SevenNet-0 (machine-learned potential) predicts that MgScGaSe4 [P222, #16] has a polycrystalline transverse sound velocity of 1.745 km/s and a θD from elastic constants of 191.9 K. MACE-MPA-0 (machine-learned potential) gives ordered FeSc2Si0.5Ge1.5 [Cm, #8] a polycrystalline transverse sound velocity of 3.086 km/s and a θD from elastic constants of 397.1 K. PBEsol gives FrCuO [Cmcm, #63] a polycrystalline transverse sound velocity of 1.022 km/s and a θD from elastic constants of 115.3 K. PBEsol predicts that SrAsH [P21/m, #11] has a polycrystalline transverse sound velocity of 2.294 km/s and a θD from elastic constants of 273.2 K. PET-OMat-S (machine-learned potential) predicts that Ba3Au3In6SiGe2 [Fmm2] has a polycrystalline transverse sound velocity of 1.749 km/s and a θD from elastic constants of 194.9 K. PBEsol predicts that Ir4YBiO12 [C2/m, #12] (remark: doubtful) has a polycrystalline transverse sound velocity of 2.391 km/s and a θD from elastic constants of 345.2 K. PET-OMat-S (machine-learned potential) gives Ca6AlFeO2 [Fm-3m] a polycrystalline transverse sound velocity of 3.625 km/s and a θD from elastic constants of 419.6 K. PET-OMAD-S (machine-learned potential) gives Ca6HfSe6S2 [I4/mmm] a polycrystalline transverse sound velocity of 2.823 km/s and a θD from elastic constants of 315.2 K.